DFT results

| formula | case | theory | remark | absolute IR intensity A per cell (E-field perpendicular to the surface) [km/mol] |
|---|---|---|---|---|
| amorphous SiO$_{2}$ with a surface OH density of 4.1 nm⁻² | band of the bend of OH bonded to Si (mixed with the Si-O stretch of OH bonded to Si; motion of the slab's own bonds; the lower in wavenumber of 2 such; one mode per cell) at the reacting site before the step O-H* + SiCl4 → O-SiCl3* + HCl, supercell cross-section 1.5 nm² | DFT (PBEsol) | not checked against measurements; one small patch, and a learned potential made the glass; less sure, as it couples to atoms that were held | 21 |
| otherwise H-terminated Si(001)-2×1 | band of the antisymmetric Sn-H stretch of SnH3 bonded to Ge (2 modes per cell) at the reacting site after the step SnH4(g) → SnH3* + H* (at the two atoms of one dimer (bare Ge and bare Ge)), supercell cross-section 2.4 nm² | r2SCAN+rVV10 | not checked against measurements; this method's intensities are noisy on Si and Ge, and weak ones by twofold or more; the product may have lower forms | 27 |
| hydroxylated alpha-Al$_{2}$O$_{3}$ (0001) carrying 15.3 × 10¹⁴ bridging OH/cm² | band of the Al-O stretch of OH bonded to two Al (mixed with the motion of the slab's own bonds; one mode per cell) at the reacting site after the step O-H* + SiMe3Cl → O-SiMe3* + HCl, supercell cross-section 1.4 nm² | DFT (PBEsol) | not checked against measurements; the product may have lower forms; less sure, as it couples to atoms that were held | 3.1 |
| β-Si3N4(0001) with 6.0 NH2 and 6.0 NH per nm² | band of the bend of NH bonded to Mo and N (the lower in wavenumber of 2 such; one mode per cell) at the reacting site after the step N-MoF5* + N2H4 → N-MoF4(NHNH2)* + HF (earlier: MoF6 binds at N-H and loses F as HF; one surface proton had also moved), 1.5 nm² cell | r2SCAN+rVV10 | not checked against measurements; the product may have lower forms; less sure, as it couples to atoms that were held | 20 |
| AlN(0001) slab with its topmost Al atoms present as 75% Al–NH$_{2}$ and 25% Al–NH$_{3}$ | band of the less bonded N-H stretch of hydrogen-bonded NH2 bonded to Al (3 modes per cell), supercell cross-section 1.0 nm² | DFT (PBEsol) | not checked against measurements; the slab has an unscreened polarization field | 0.0 |
| fully passivated Ge(100)-2×1 with one OH on each dimer atom along one side of the row and one H on each along the other | band of the bend of OH bonded to Ge (mixed with the rock of CH3 bonded to N; one mode per cell) at the reacting site after the step O-H* + Hf(NMe2)4 → O-Hf(NMe2)3* + HNMe2, supercell cross-section 1.3 nm² | rev-vdW-DF2 | not checked against measurements; the product may have lower forms | 17 |
| hydroxylated m-HfO$_{2}$($\bar{1}$11) surface (OH coverage: 2.3 nm⁻² terminal, 2.3 nm⁻² bridging) | band of the bend of OH bonded to two Hf (the 4th highest in wavenumber of 4 such; one mode per cell) at the reacting site after the step O-H* + SiMe3(NMe2) → O-SiMe3* + HNMe2, supercell cross-section 1.3 nm² | DFT (PBEsol) | not checked against measurements; the product may have lower forms | 27 |